Simulation summary

When Sc2ZrO4 [Cmcm] is calculated with r2SCAN meta-GGA, the calculated density is 5.10 g/cm3, the energy above the convex hull of competing phases is 184 meV/atom, the cohesive energy is 6.99 eV/atom and the density of states at the Fermi level is 0.32 per eV per atom.

When SrNdGaO4 [P21/c] is calculated with HSE06 hybrid DFT (remark: 4f levels left out), the computed smallest direct gap is 5.43 eV and the computed energy gap including spin-orbit interaction is 5.42 eV.

We ran a fit to the RPA's screening (on r2SCAN's bands) on MgHgSi2O6 [C2/c] and found that its screening wavenumber is 1.42 Å⁻¹.

We ran r2SCAN+rVV10 on Gd3Ir2Te [Pmn21] and found that its computed electronic band gap is 0.0 eV.

We ran r2SCAN meta-GGA on Ru5Al8 [I4/mmm] and found that its magnetic moment per atom is 0.0 μ_B/atom.

We ran r2SCAN meta-GGA on BaLuCuSe3 [Pnma] and found that its atomic volume is 26 Å3/atom.

When BaBeTe2 [I-42d] is calculated with r2SCAN+rVV10, the magnetic moment per atom is 0.0 μ_B/atom.

We ran r2SCAN+D4 on W4SbAs2Se8 [P-1] and found that its ΔE_f is -0.5 eV/atom.

We ran r2SCAN+rVV10 on CsIr4Ga3 [P4/mmm] and found that its bulk modulus is 49 GPa.

When a (011)-oriented surface of RbMnZnAs2 [Pnma] is calculated with r2SCAN meta-GGA, the E_surf is 0.4 J m⁻².

When TaMoN2 [P63/mmc] is calculated with r2SCAN meta-GGA, the rigidity modulus is 260 GPa and the modulus of elasticity is 628 GPa.

We ran RPBE on the (110) surface of ZnSnSb2 [I-42d] (remark: relaxed again to a volume 13% larger than its try's) and found that its RPBE adsorption energy of O is 0.90 eV, its RPBE-calculated adsorption energy E_ads for CO is -0.03 eV and its energy of adsorption of O minus that of CO using the Hammer–Hansen–Nørskov revised PBE (RPBE) functional is 0.93 eV.

When InAl2Sb3 [P63mc] is calculated with r2SCAN+rVV10, the calculated density is 4.78 g/cm3, the energy above the convex hull of competing phases is 17 meV/atom and the cohesive energy is 3.30 eV/atom.

When neutral Va_N in Ca3N2 [Pbcn] is calculated with r2SCAN meta-GGA (remark: unsure), the vacancy-induced change in total magnetic moment is 0.00 Bohr magnetons.

When Ti4Ge7TcF32 [P1] is calculated with r2SCAN+U+rVV10, the calculated density is 3.85 g/cm3 and the energy above the convex hull of competing phases is 49 meV/atom.

When BeCN2 [Pbcm] is calculated with r2SCAN meta-GGA, the atomic volume is 9 Å3/atom.